First-principles data

With r2SCAN, we obtain for an O atom (neighbours Zn at 1.99 Å (which has 3 O), Ga at 1.99 Å (5 O), Ga at 2.05 Å (5 O), In at 2.20 Å (6 O); 2.74 Å from the defect) at an O vacancy (charge 0; the missing O was bonded to 1 Ga and 2 Zn; nearest metals Ga at 1.5 Å, Zn at 1.7 Å, Zn at 1.9 Å, Ga at 2.7 Å and Ga at 2.7 Å) in a-InGaZnO4 cooled at a rate of 270 × 10¹² K/s (remark: such values missed their lab check; a learned potential made the glass; includes a lasting rearrangement of the glass) a quadrupole coupling C_Q of ¹⁷O of -1.28 MHz and a field-gradient asymmetry η of 0.24.